Simulation summary

trigonal ordered NaTaSe₀.₅S₁.₅ (P3m1, no. 156)
functional: DFT-PBEsol
E_form: -1.19 eV atom⁻¹

trigonal Ga₃Al₃P₂Sb₄ (P3m1, no. 156)
functional: PET-MAD-S 1.6 (machine-learned potential)
bulk modulus K: 58 GPa